Simulation summary

At the DFT-HSE06 level, H_i near the m-ZrO2(001)/a-SiO2 interface (6.8 Å into the amorphous SiO2 from interface 2, bonded to 1 O at charge +1, bonded to 1 Si at charge -1) (remark: one site in one model; a metastable level; its depth differs with its charge; this method missed its lab check) shows an E(+1/0) − Ev, m-ZrO2 of 4.94 eV, a (+1/0) trap depth below the conduction band of monoclinic ZrO2 (EC − ET) of 0.27 eV, a +1/0 trap level above the valence band edge of amorphous SiO2 of 5.54 eV and a conduction band minimum of amorphous SiO2 minus the (+1/0) charge transition level of 1.93 eV.